LDA predicts that C1 Si1 Zr2 in Pmmn, #59 (at p = 1.5 GPa) has a DOS near E_F (about ±0.2 eV) of 0.268 states/eV per atom.
PBEsol predicts that Al6 Ru3 Ti1 in Amm2, #38 (+1% (010) biaxial strain) has a DOS near E_F (about ±0.2 eV) of 0.427 states/eV per atom, an energy relative to the unstrained structure of 2.710 meV atom⁻¹ and an average in-plane normal stress (+ tensile, − compressive) of 3.008 GPa.
PBE predicts that Ru3 Ta1 in Pm3̄m, #221 (cell parameters taken from TaCo₃) has a DOS near E_F (about ±0.2 eV) of 0.830 states/eV per atom and a ⟨v_F⟩ of 6.285 10⁵ m/s.
r2SCAN predicts that titanium (Ti) in Fm3̄m, #225 has a DOS near E_F (about ±0.2 eV) of 1.574 states/eV per atom, a ⟨v_F⟩ of 3.479 10⁵ m/s, a Hill shear modulus of 39.58 GPa, a Young's modulus E in the Hill approximation of 106.4 GPa, a C11 of 137.5 GPa and a C12 of 102.0 GPa. In the lab, Ti (P63/mmc) shows a shear modulus of 44.8 GPa (99.0% Ti). In the lab, Ti (hcp, P63/mmc) shows a Young's modulus of 110 GPa.
PBEsol gives Ti2CGe MAX phase in P63/mmc (+3% uniaxial strain along [0001], other dimensions held) (remark: doubtful) a DOS near E_F (about ±0.2 eV) of 0.403 states/eV per atom.
PBEsol predicts that Pr2 S2 Te1 in I4/mmm, #139 (at p = 2 GPa) has a DOS near E_F (about ±0.2 eV) of 3.162 states/eV per atom, an electron spin polarization in an energy window around E_F of 100 % and a highest spin moment of any atom of 1.926 μB.
LDA gives Ge2 Si4 W3 in Fmm2, #42 (remark: doubtful) a DOS near E_F (about ±0.2 eV) of 0.126 states/eV per atom.
PBE gives LaPt3B in P6/mmm (-1.6% biaxial strain in the (0001) plane) a DOS near E_F (about ±0.2 eV) of 0.391 states/eV per atom and an average in-plane normal stress (+ tensile, − compressive) of -4.511 GPa.